DFT results

Cu2O(100) with 5.6 bridging OH per nm² (a model of copper's native oxide) versus amorphous Si3N4 with 4.3 NH2 and 4.3 NH per nm², initial uptake of MoF6 with no inhibitor, precursor at 10 Pa by transition-state theory on optB88-vdW//r²SCAN+rVV10 (no better than guessing on published processes) (remark: r2SCAN+rVV10 missed its lab check on sticking probabilities; first steps on ideal surfaces, not a film's selectivity; one patch of a glass that a learned potential made; the slab has a lower form; this approach missed its lab check on selectivity) -> log10 of the uptake rate ratio, surface-oxidized Cu versus Si3N4, 250 °C 0.5, log10 of the uptake rate ratio, surface-oxidized Cu versus Si3N4, 400 °C 1.8